DFT results

Cr4Ga2CN [#164] | r2SCAN | E_form: -0.28 eV atom⁻¹
NiV3S6 [#2] | r2SCAN | density ρ: 4.02 g/cc | decomposition energy (negative if stable): 36 meV atom⁻¹ | cohesive energy (E_coh): 4.65 eV atom⁻¹ | density of states at the Fermi level: 0.47 per eV per atom
Pd8In2As [#123] | r2SCAN | net spin moment: 0.00 μ_B/atom
Zn2Si2SbAs3 [#5] | strained cells' levels (r2SCAN, without spin-orbit coupling) | hole deformation potential Ξh: 1.5 eV
SrGeTeO6 [#149] | Boltzmann equation in r2SCAN | relative coherence contribution to the lattice thermal conductivity at 300 K (BTE, r2SCAN): 2.01 % | ratio of κL in the most conductive direction to that in the least conductive at 300 K (Boltzmann transport, r²SCAN): 2.16 | 300 K lattice thermal conductivity (LTC) in the lowest-κ direction from r2SCAN Boltzmann transport calculations: 5.72 W m-1 K-1 | mean phonon Γ/ω at 300 K (r2SCAN BTE): 1.07 % | isotropic average of the lattice thermal conductivity at 300 K at the r2SCAN level: 10.1 W m-1 K-1
NaGdTiO4 [#57] | harmonic phonons (r2SCAN+U, with PBEsol's Born charges) | lowest ω_opt(Γ) (r2SCAN+U, < 0 if imaginary): -83 cm^-1 | max. phonon frequency at q = 0 (r2SCAN+U, without NAC): 905 cm^-1 | wavenumber of the softest cell-doubling mode from r²SCAN+U (negative when imaginary): -75 cm^-1 | imaginary soft-mode frequency from r2SCAN with a Hubbard U correction (most negative value, 0 if none): -83 cm^-1 | highest r2SCAN+U phonon frequency: 914 cm^-1
HgPb2Sb2(01-15) surface [#166] | r2SCAN+rVV10 | surface energy per unit area: 0.31 J m-2
Ba2PrOsO6 [#12] | r2SCAN (remark: 4f moments left out) | maximum local magnetic moment: 1.36 μB | magnetisation μ0M: 0.00 T | ferromagnetic stabilization energy relative to the lowest competing magnetic order: -55 meV per magnetic atom
AgInGeSe4 [I-4], (100) surface | r2SCAN | surface energy per unit area: 0.56 J m-2
Cu2Al2SeS3 [#5] | AMSET without the carriers' screening of phonons (r2SCAN's bands fitted to HSE06's, with spin-orbit coupling) | fraction of hole scattering due to polar phonons in the pure crystal at 600 K: 97 % | AMSET p-type PF_best/PF_worst at 600 K and the optimal doping for the best axis: 1.2 | p-type PF_max (AMSET, best axis, 600 K): 14.8 μW/(cm K²) | AMSET electrical conductivity at 600 K for a hole concentration of 10¹⁹ cm⁻³: 12 S/cm | hole mobility at p = 10¹⁹ cm⁻³ and 600 K (AMSET): 7 cm2/V·s
ZrPtSn [#216] | HSE06 | computed band gap Eg: 1.31 eV
ZnBe2Se3(010) surface [#9] | r2SCAN | VBM depth below vacuum: 6.08 eV
LaSeBr [#14], temperature: 300 | r2SCAN+rVV10 | lattice thermal conductivity along [001] at 300 K obtained by solving the BTE with r2SCAN force constants: 1.08 W m-1 K-1
Sc3PtCu2 [#164], pair: Cu Pt | a learned potential | minimum ΔE_swap for one atom pair (MLIP energies and geometries, no DFT relaxation): -0.01 eV | MLIP energy of the most stable alternative ordering relative to the crystal (smallest cells, or any cell if clearly below the crystal, relaxed with the MLIP but not DFT): -6 meV atom⁻¹
MnFeCo6 [#123] | r2SCAN | maximum local magnetic moment: 3.39 μB | magnetisation μ0M: 2.28 T | absolute spin polarisation at the Fermi level: 68 % | ferromagnetic stabilization energy relative to the lowest competing magnetic order: 136 meV per magnetic atom
TaW7 [P4/mmm] | r2SCAN | spectral width of the hyperbolic region: 0.00 eV | CIELAB chroma: 3 | CIE L*: 79 | redness (a*): 2 | b* (yellowness/blueness): 2 | plasma energy (minimum over polarisation directions): 6.31 eV